Within r2SCAN+U, MnTaO3F [P21] is found to have a net spin moment of 0.0 μ_B/atom. Within r2SCAN+U+rVV10 fit to orders, Monte Carlo, PdV2Br6 [P-31m] (transition: Néel) is found to have a Néel temperature from energy mapping of 149 K. NbCrGe [P-62m] was studied in r²SCAN, where its density equals 7.75 g cm⁻³, its cohesive energy of the solid equals 4.90 eV per atom and its density of states at the Fermi energy equals 0.76 per eV per atom. Within r²SCAN, MnGa4 [Im-3m] is found to have an atomic volume of 17 A^3/atom. TiTaTeI7 [P2] was studied in r2SCAN+D4, where its calculated VBM–CBM gap equals 0.2 eV. Within r²SCAN, Li3Ag2Sb [P-62m] is found to have a density of 5.56 g cm⁻³, an energy above the convex hull of competing phases of 261 meV per atom, a cohesive energy of the solid of 2.40 eV per atom and a density of states at the Fermi energy of 0.28 per eV per atom. Within r²SCAN, WCr2Si6 [Fmmm] is found to have a net spin moment of 0.0 μ_B/atom. Within GGA-PBE, NaMgMn2Te4 [I-4] is found to have a net spin moment of 1.1 μ_B/atom.